First-principles data

| Formula | Symmetry | Method | Remark | Result |
|---|---|---|---|---|
| rhombohedral F₆GaV | R3̄ | r2SCAN+U | - | elastic constant C11 81.1 GPa; elastic constant C12 -19.3 GPa; elastic constant C13 34.2 GPa; elastic constant C33 124 GPa; elastic constant C44 67.0 GPa; elastic constant C14 -31.3 GPa |
| monoclinic Ba₂KN₄Re | P2₁ | r2SCAN meta-GGA | - | elastic constant C46 -3.0 GPa |
| orthorhombic AgGaLa₂S₅ | Cmc2₁ | r2SCAN meta-GGA | - | elastic constant C11 145 GPa; elastic constant C12 47.4 GPa; elastic constant C13 49.5 GPa; elastic constant C22 77.7 GPa; elastic constant C23 47.8 GPa; elastic constant C33 105 GPa |
| monoclinic B₁₂H₁₂Ni | C2/c | r2SCAN+rVV10 | elastically unstable | elastic constant C44 -0.1 GPa; elastic constant C55 2.6 GPa; elastic constant C66 -1.5 GPa; elastic constant C15 0.4 GPa; elastic constant C25 -0.6 GPa; elastic constant C35 -1.7 GPa |
| tetragonal Ag₂BeSe₄Sn | I4̄ | r2SCAN+rVV10 | - | elastic constant C11 78.3 GPa; elastic constant C12 53.1 GPa; elastic constant C13 51.2 GPa; elastic constant C33 66.2 GPa; elastic constant C44 16.8 GPa; elastic constant C66 27.0 GPa |
| ScPtZn4 | P6/mmm | r2SCAN meta-GGA | - | elastic constant C11 211 GPa; elastic constant C12 92.7 GPa; elastic constant C13 76.1 GPa; elastic constant C33 168 GPa; elastic constant C44 43.2 GPa |
| monoclinic Bi₂O₅Ru | P2₁/c | r2SCAN meta-GGA | - | elastic constant C11 158 GPa; elastic constant C12 41.7 GPa; elastic constant C13 49.2 GPa; elastic constant C22 127 GPa; elastic constant C23 59.1 GPa; elastic constant C33 95.7 GPa |
| monoclinic IrS₆Ti₂ | C2/m | r2SCAN+rVV10 | - | elastic constant C46 14.3 GPa |